Calculated properties

r²SCAN+rVV10 run on cubic WTc2Ga [No. 225], (110) facet finished: work function = 4.75 eV
PBEsol run on Pb impurity in Al at 145 °C finished: vacancy–solute binding energy = 0.390 eV, attempt frequency ν0 = 1.54 THz
PBE run on CsCl-type MgRh [No. 221] finished: ρ = 6.94 g/cm³, crystal binding energy relative to isolated atoms = 4.05 eV/atom, density of states at the Fermi level = 0.56 per eV per atom
r2SCAN run on HfO2: monoclinic HfO2 with 1 F and 2 H added, and 1 O removed, in charge state +1, structure fad108 finished: relative energy (starting structure = 0) = -0.42 eV
r2SCAN run on cubic UWO6 [No. 225] finished: enthalpy of formation = -2.71 eV/atom
r²SCAN+rVV10 run on cubic AcIn3 [No. 221], (211) facet, alternative termination finished: surface energy per unit area = 0.87 J/m²
rev-vdW-DF2 run on matlockite-type SrIF finished: enthalpy of formation = -2.97 eV/atom
Our DFT code (PBEsol) run on Si: silicon with 1 As added and 3 Si removed, in charge state −1, structure c128ca finished: relative energy (starting structure = 0) = -0.04 eV
r2SCAN run on CsPt2Ag [R-3m] finished: enthalpy of formation = -0.09 eV/atom
HSE06 run on GaVO4 [Cmcm] finished: calculated bandgap energy = 4.78 eV
Our DFT code (PBE) with saddles run on 2 nm thick TiN with Σ5(210) grain boundaries decorated with both Al and S finished: log₁₀(tf/h) = 3.73, energy of solution of a Cu atom = 0.924 eV, Cu migration barrier = 0.895 eV, γGB = -0.688 J/m²
r²SCAN+U run on LiNbO3-type PbNiO3 finished: atomic volume = 11.8 Å^3/atom
learned potential, on a structure that it relaxed and DFT didn't run on Mg2Cu3Si [P63/mmc], (10-10) surface finished: MLIP adsorption energy E_ads of H at the MLIP-relaxed geometry = -0.45 eV, energy of adsorption of CH3 from a machine-learning force field (MLFF) at the MLFF-relaxed geometry = 0.40 eV, MLP-predicted Ead of H minus that of CH3 on the MLP-relaxed structure = -0.85 eV
VASP (HSE06 single points, Freysoldt) run on three-coordinated vacancy in the HfO2 layer of a HfO2 (4.9 nm)/SiO2 (3.3 nm) stack finished: E_bind = 0.000 eV, memory window (MW) = 4.80 V, log10 of the retention time in seconds = 7.39, log10 erase time (s) = 0.0203
r2SCAN run on tetragonal TaNbC2 [No. 123], H_{i} defect finished: binding energy of an extra hydrogen atom to the host lattice = -1.78 eV, volume change on inserting one H atom = 3.7 Å^3, total magnetic moment of the cell with one extra H atom relative to the pristine cell = 0.00 Bohr magnetons
VASP (PBE, rigid bands) run on Br|Si3Ge1|CH3 at −2% strain with 5×10¹² holes per cm² finished: Stark-effect gap shift ΔEg = -130 meV
RPBE run on trigonal MgTiW3N6 [No. 162], (0001) facet finished: RPBE-calculated oxygen adsorption energy ΔE_O* = -0.11 eV
VASP (PBEsol) run on GaSb with 10^17.5 zinc dopant atoms per cubic centimetre, synthesized at 425 °C with the anion share set to 0.7 (remark: in holes, at the solubility limit) finished: base-10 logarithm of the doping limit per cm³ = 20.56
r2SCAN run on PbFCl-type YSF finished: enthalpy of formation = -3.35 eV/atom
HSE06 defect energies with mass action run on WS2, doped with 10^20.7 cm⁻³ Ta, grown at 1100 °C with anion share 0.6 finished: common logarithm of the number of holes per cubic centimeter = 20.70, supersaturation in energy terms = -0.0370 eV
HSE06 run on hexagonal InGaO3 [P63/mmc] finished: calculated bandgap energy = 3.31 eV [experimental value: InGaO3 (β-Ga2O3 type, C2/m): band gap = 3.3 eV (approximate)]
r²SCAN+rVV10 run on MAB phase Mo2AlB2, (041) facet finished: work function = 4.63 eV
Band-to-band tunnelling model with HSE06 gap and PBE momentum matrix elements run on 20-µm-thick zinc-blende GaN drift layer with a doping concentration of 2×10¹⁵ cm⁻³ (remark: an upper limit) finished: common logarithm of the tunnelling current at the onset of breakdown = -20 A/cm²
r2SCAN run on monoclinic La2RhSi2 [No. 12] finished: ρ = 6.32 g/cm³, energy relative to the most stable decomposition products = 57 meV per atom, crystal binding energy relative to isolated atoms = 5.43 eV/atom, density of states at the Fermi level = 0.48 per eV per atom
r2SCAN run on AcUO4 [P4/mmm] finished: ρ = 10.08 g/cm³, energy relative to the most stable decomposition products = 117 meV per atom, crystal binding energy relative to isolated atoms = 7.01 eV/atom, density of states at the Fermi level = 0.20 per eV per atom
r2SCAN run on orthorhombic CaSbO2I [No. 65] finished: optical dielectric constant calculated with r2SCAN = 4.86
r2SCAN run on VFeAs2 [Pmn21] finished: enthalpy of formation = -0.35 eV/atom
BEEF-vdW run on orthorhombic IrPd2Zn3 [No. 65] finished: magnetic moment = 0.00 μB/atom
Our DFT code (PBE-D3) run on Mg2(bicyclopentanedicarboxylate)(bicyclopentanedicarboxylate)(pyrazine) finished: NF3 binding energy = 16.8 kJ/mol, CHF3 binding energy = 34.5 kJ/mol, ρ = 0.719 g/cm³, diameter of the largest free sphere (Df) = 4.3 Å
r²SCAN+rVV10 run on CoSbS [P21/c] finished: enthalpy of formation = -0.39 eV/atom
r2SCAN run on LaPtP [P63/mmc], (10-14) surface finished: surface energy per unit area = 1.02 J/m²
VASP (PBEsol) run on GeSi alloy (Si fraction: 50%, dopant: Ga, doping level: 10^19.5/cm³, growth temperature: 475 °C) finished: common logarithm of the number of holes per cubic centimeter = 19.50, supersaturation in energy terms = -0.148 eV